Calculated properties

According to rev-vdW-DF2//r2SCAN+rVV10, the reaction Hf(NEtMe)4 → C12H31HfN4* + H* (by C-H scission; Hf(NEtMe)4 = tetrakis(ethylmethylamido)hafnium) at a full inhibitor layer of aniline (bound by aniline → C6H6N* + ½ H2; 2.7 per nm²), less one molecule per cell, on bare W(110) (1.48 nm² cell) (remark: not checked against measurements) has a reaction energy before product desorption, relative to the separated reactants of -1.40 eV.

At the transition-state theory on rev-vdW-DF2//r2SCAN+rVV10 level, the reaction C7H5O* + H2 → benzaldehyde + H* at a full inhibitor layer of benzaldehyde (bound by benzaldehyde → C7H5O* + ½ H2; 2.5 per nm²) on clean Ru(0001) surface (1.57 nm² periodic slab, gas held at 10 Pa) (remark: r2SCAN+rVV10 missed its lab check on layers' densities and losses) shows a log10(k_−1/s⁻¹) for the reverse step at 250 °C of 6.9, a kB T² d ln k_des/dT for the gaseous product at 250 °C of 2.85 eV, a log10 of the desorption rate constant of the gaseous product in s⁻¹ at 250 °C of -7.5 and a log10 of the reactive sticking coefficient at 250 °C of -17.7.

According to transition-state theory on rev-vdW-DF2//r2SCAN+rVV10, (cyclopentadienyl)indium adsorbed on a full inhibitor layer of butanethiol (bound by BuSH → C4H9S* + ½ H2; 5.6 per nm²) on bare TiN(100) surface (1.78 nm² periodic slab, gas held at 10 Pa) (remark: not checked against measurements; the reference layer relaxed to a lower form; with estimated vibrations) has a log10 of the equilibrium site occupancy (fraction of sites) by the intact molecule at 250 °C, neglecting reactions of -10.7.

According to transition-state theory on HSE06-D3(BJ)//r2SCAN+rVV10, the reaction MoO2Cl2 → MoO2Cl* + Cl* on amino-functionalized HfO2(001) (monoclinic phase, μ-NH2 coverage 3.8/nm², μ-OH coverage 3.8/nm²) (1.06 nm² periodic slab, gas held at 10 Pa) (remark: r2SCAN+rVV10 missed its lab check on sticking probabilities; a lower path may exist; the slab has a lower form) has a base-10 logarithm of the unimolecular rate constant from the adsorbed state in s⁻¹ at 250 °C of 5.2.

At the r2SCAN+rVV10 level, the reaction C5H9O2* → C5H9O* + O* at a full inhibitor layer of pivalic acid (bound by tBuCOOH → C5H9O2* + ½ H2; 3.4 per nm²) on clean Cu(111) surface (1.48 nm² supercell) shows a C–O separation at the saddle point for the bond that breaks of 1.96 angstrom and a lower limit of the transition-state imaginary frequency of 295 1/cm.

At the transition-state theory on optB88-vdW//r2SCAN+rVV10 level, the reaction MoF6 → MoF5* + F* on bare CoSi2(111) with the surface stacking sequence Si/Co/Si (1.10 nm² periodic slab, gas held at 10 Pa) (remark: r2SCAN+rVV10 missed its lab check on sticking probabilities; a higher saddle may lie on the way; a lower path may exist; a structure isn't fully relaxed; includes a rearrangement of the surface; other bonds change too; the adsorbed molecule has a nearly broken bond; the saddle covers only part of the step; the saddle may be that of another motion) shows an Arrhenius activation energy of the reaction from the adsorbed state at 250 °C of 0.03 eV, a base-10 logarithm of the unimolecular rate constant from the adsorbed state in s⁻¹ at 250 °C of 12.7 and a log10 of the forward turnover frequency in s⁻¹ at 250 °C, neglecting the reverse reaction of 4.2.

At the HSE06-D3(BJ)//r2SCAN+rVV10 level, the reaction O-H* + InCp → O-In* + CpH (InCp = (cyclopentadienyl)indium) at a full inhibitor layer of (dimethylamino)trimethylsilane (bound by SiMe3(NMe2) + H* → SiC3H9* + C2H7N; 2.7 per nm²), less one molecule per cell, on amorphous Al2O3 surface with an OH density of 7.2 nm⁻² (1.11 nm² supercell) (remark: not checked against measurements; one patch of a glass that a learned potential made; the slab has a lower form) shows an apparent barrier (transition state vs. separated reactants) of -0.10 eV, an energy barrier with respect to the adsorbed state of 0.89 eV, an ETS(inhibited) − ETS(uninhibited), each at its best site of 0.04 eV, a reaction energy before product desorption, relative to the separated reactants of -1.27 eV and an overall reaction energy, separated reactants to separated products of -0.60 eV.

At the transition-state theory on optB88-vdW//r2SCAN+rVV10 level, MoOCl4 adsorbed on bare NiAl(110) (0.92 nm² cell, gas at 10 Pa) (remark: not checked against measurements) shows a log10 of the equilibrium site occupancy (fraction of sites) by the intact molecule at 250 °C, neglecting reactions of 0.0.

At the transition-state theory on HSE06-D3(BJ)//r2SCAN+rVV10 level, the reaction O-H* + Hf(NMe2)4 → O-Hf(NMe2)3* + HNMe2 (Hf(NMe2)4 = tetrakis(dimethylamido)hafnium) on hexagonal-phase La2O3(0001) hydroxylated to 10.0 OH groups/nm² (1.20 nm² periodic slab, gas held at 10 Pa) (remark: r2SCAN+rVV10 missed its lab check on sticking probabilities; a lower path may exist; includes a rearrangement of the surface; other bonds change too; the slab has a lower form; the surface has many forms, and lower ones may exist) shows a log10 of the net rate per site in s⁻¹ at 150 °C, ignoring competing reactions of 4.1, a log10 of the net rate per site in s⁻¹ at 250 °C, ignoring competing reactions of 4.1, a log10 of the net rate per site in s⁻¹ at 350 °C, ignoring competing reactions of 4.0 and a log10 of the net rate per site in s⁻¹ at 450 °C, ignoring competing reactions of 4.0.

At the transition-state theory on rev-vdW-DF2//r2SCAN+rVV10 level, MoCl5 adsorbed on a full inhibitor layer of butanethiol (bound by BuSH → C4H9S* + ½ H2; 6.1 per nm²) on clean Co(0001) surface (1.47 nm² periodic slab, gas held at 10 Pa) (remark: not checked against measurements; the adsorbed precursor is ionized, so this holds only at about one per cell; with estimated vibrations) shows a log10 of the equilibrium site occupancy (fraction of sites) by the intact molecule at 400 °C, neglecting reactions of -6.3.

According to r2SCAN+rVV10, the reaction N-H* + MoO2Cl2 → N-MoO2Cl* + HCl at a full inhibitor layer of octylphosphonic acid (bound by OctPO3H2 + NH2* → PC8H18O3* + NH3; 4.3 per nm²), less one molecule per cell, on a-Si3N4 with 4.3 NH2/nm² and 4.3 NH/nm² (1.16 nm² supercell) (remark: an unconfirmed saddle; one patch of a glass that a learned potential made; the reference layer relaxed to a lower form; the slab has a lower form) has a Bader partial charge on the reacting N atom in the transition-state structure of -1.72 e, a Bader partial charge on the reacting H atom in the transition-state structure of 0.32 e, a Bader partial charge on the reacting Mo atom in the transition-state structure of 2.57 e and a Bader partial charge on the reacting Cl atom in the transition-state structure of -0.32 e.

At the r2SCAN+rVV10 level, the reaction O-H* + RuCpEt(CO)2 → O-Ru(C5H5)(CO)2* + C2H6 (RuCpEt(CO)2 = dicarbonyl(cyclopentadienyl)(ethyl)ruthenium) on model of the native oxide film on cobalt, wurtzite CoO(0001) with bridging OH at a surface density of 5.7 nm⁻² (1.40 nm² supercell) shows a newly formed Ru-O bond length in the product of 2.17 angstrom.